Simulation summary

EuIr2Ge2 in I4/mmm by r2SCAN -> atomic volume 18.3 Å3/atom